Calculations on monoclinic TlAsS2 [Cc] with HSE yield a computed lowest direct bandgap of 2.28 eV and a computed band gap with SOC of 1.46 eV. As measured, TlAsS2 (lorandite, P21/c) has a band gap of 1.8 eV.

Calculations on orthorhombic Sr6PbFe4O10Br4Cl2 [Pmm2] with HSE06 with spin-orbit coupling where it matters, averaged at 300 K, over all directions (remark: without spin-orbit coupling) yield a ⟨mh*⟩ (HSE06) of 1.35 m₀.

With r²SCAN+U, we obtain for monoclinic Cu3Ti3O8 [C2/m] (remark: the magnetic order is undecided) a magnetic moment of 0.1 μB/atom.

Calculations on orthorhombic K3NaMg2Si2O8 [Pca21] with Boltzmann equation in r²SCAN+rVV10 yield an average relative linewidth ⟨Γ/ω⟩ at room temperature from the r2SCAN phonon Boltzmann equation of 8.50 %.

With r²SCAN, we obtain for orthorhombic Sc2BO [Cmcm] a compression modulus of 156 GPa.

Calculations on tetragonal CsRu2P2 [I4/mmm] with r²SCAN yield a formation energy of -0.7 eV atom⁻¹.

With r²SCAN, we obtain for orthorhombic MgCrRhS4 [Imma] a volume of 19 A^3/atom.

With r²SCAN, we obtain for cubic LuAuGe [F-43m] a crystallographic density Dx of 11.28 g/cm³, an energy relative to competing phases of 40 meV per atom and a cohesive energy of 4.66 eV atom⁻¹.

With Meep, on PBEsol, we obtain for trigonal Ta2MoCN2 [P3m1] (gap: HSE06, wavelength: 365, period: 100, width: 30, height: 150) a WGP extinction ratio at 365 nm of 57.8 dB and an optical transmission through the wire-grid polarizer (WGP) at 365 nm of 58 %.

Calculations on trigonal AgScTe2 [P-3m1] with r²SCAN+rVV10 yield a shear modulus of elasticity of 23 GPa and a Young's modulus E of 61 GPa.

Calculations on tetragonal ZrNb3Zn [P4mm] with GGA-PBEsol yield a crystallographic density Dx of 8.18 g/cm³, an energy relative to competing phases of 33 meV per atom and a total DOS at the Fermi energy of 0.98 per eV per atom.

With DD-r²SCANH with spin-orbit coupling, we obtain for B3 MgSe a DD-r2SCANH minimum direct gap minus fundamental gap of 0.00 eV.

Calculations on triclinic LaNb7O19 [P1] with HSE yield a computed lowest direct bandgap of 4.19 eV, a crystallographic density Dx of 4.96 g/cm³ and an energy relative to competing phases of 18 meV per atom.

Calculations on cubic MnRh [Pm-3m] with r²SCAN yield a formation energy of -0.4 eV atom⁻¹.

Calculations on D022-TiGa3 with the RPA on formation and cohesion (on r²SCAN's orbitals) (remark: from hcp Ti) yield an energy of formation from the elements within the RPA of -0.39 eV atom⁻¹.

With r²SCAN+rVV10, we obtain for the monoclinic AuAsTe(110) surface [C2/c] an ionisation energy of 5.0 eV.